Calculated properties

compound & space group & system & theory & remark & result \\
\hline
MoPr2B2O9 & P-1, No. 2 & Si substituting for B, site 2i at 0.24 0.75 0.84 & r²SCAN with HSE06 band edges & - & number of unpaired spins in charge state +1 0.00; number of unpaired spins in charge state 0 1 \\
zinc-blende indium(III) phosphide & F-43m, No. 216 & pair made of Si substituting for In and a vacant In site & HSE06 hybrid DFT & Si_In–v_In can rearrange into a lower defect & (0/−1) charge transition level above the VBM 0.44 eV; (0/−1) charge transition level below the CBM 0.91 eV; (−1/−2) charge transition level above the VBM 0.76 eV; (−1/−2) charge transition level below the CBM 0.60 eV \\
Gd2ZnS2O14Te2 & P-1, No. 2 & neutral vacant Zn site, Zn-rich & r2SCAN meta-GGA & - & unrelaxed formation energy E_f 7.30 eV; change in net magnetisation -2 μB \\
(10-11)-oriented AlCuNiLa surface & R3m, No. 160 & top layer Al, then Ni and, on the other side, top layer Cu, then La & r2SCAN meta-GGA & - & average surface formation energy 1.44 J/m2; mean direction-averaged surface stress (tensile positive) 1.4 N/m \\
(10-11)-oriented Al2MnSi surface & P63/mmc, No. 194 & top layer Al, then Al & r2SCAN meta-GGA & - & E_vac − EF 3.89 eV \\
post-perovskite RhCaO3 & - & neutral vacant O site, site 8f at 0 0.37 0.55, O-rich & r2SCAN meta-GGA & - & E_f 3.11 eV \\
ZnCd3Se4 & P-43m, No. 215 & vacant Cd site, in the growth that favours it most & r²SCAN+rVV10 with HSE06 band edges & further charges may be stable & defect formation energy with EF halfway between the VBM and CBM 1.67 eV \\
Ba2MgB2O6 & R-3m, No. 166 & self-trapped hole & r2SCAN meta-GGA & - & polaron binding energy 0.44 eV; energy level above the valence band maximum 1.58 eV; energy cost of the lattice distortion 1.14 eV \\